Calculated properties

[transition-state theory on rev-vdW-DF2//r²SCAN+rVV10 (no better than guessing on published processes)] clean molybdenum (110) versus OH-terminated amorphous SiO₂ (4.1 OH/nm²), initial uptake of MoOF4 after the inhibitor acetylacetone (enol) (100 Pa; a full layer wherever it stays), gas-phase precursor at a pressure of 10 Pa (remark: this method missed its lab check on sticking probabilities; first steps on ideal surfaces, not a film's selectivity; one patch of a glass that a learned potential made; the limits are for a further step that takes 1 s or no time; the slab has a lower form; this approach missed its lab check on selectivity; uptake on Mo(110) is rough): lower limit of log10 of the uptake rate on Mo(110) over that on SiO2 (250 °C) = -12.9, lower limit of log10 of the uptake rate on Mo(110) over that on SiO2 (400 °C) = -12.9, lower limit of log10 of the uptake rate on Mo(110) over that on SiO2 (550 °C) = -12.8, upper limit of log10 of the uptake rate on Mo(110) over that on SiO2 (250 °C) = -6.6, upper limit of log10 of the uptake rate on Mo(110) over that on SiO2 (400 °C) = -5.0, upper limit of log10 of the uptake rate on Mo(110) over that on SiO2 (550 °C) = -4.0